Computed values

1. short-circuited Mo(110)/Hf0.5Zr0.5O2(001)/Mo(110) capacitor with a polar Pca2_1 film, 8 cation planes thick, ordered alloy, bcc Mo strained to fit the film, abrupt single-domain model, polarization counted from cubic fluorite, with Y in place of all the outermost cations and 1/2 O removed for each outermost cation at its top interface, polarized away from the top interface, planes counted from the interface that the polarization points away from: r2SCAN+rVV10 (remark: not checked against measurements) mean cation Bader charge in cation plane 1 2.09 e, mean cation Bader charge in cation plane 2 2.66 e, mean cation Bader charge in cation plane 3 2.67 e, mean cation Bader charge in cation plane 4 2.67 e, mean cation Bader charge in cation plane 5 2.67 e, mean cation Bader charge in cation plane 6 2.67 e
2. LaI [P63/mmc], r2SCAN structure: r2SCAN + Boltzmann transport with a constant mean free path (remark: this method missed its lab check; the structure isn't fully relaxed; without dispersion, so weakly bound layers or chains may lie too far apart; the bands' parts of the mean Hall coefficient nearly cancel, so unequal scattering could change even its sign; so anisotropic that a polycrystal's value can lie far from the mean) apparent carrier density from the size of the mean Hall coefficient at 295 K 0.930 ×10²² cm⁻³, Hall mobility at 295 K per nm of mean free path 1.96 cm²/(V s)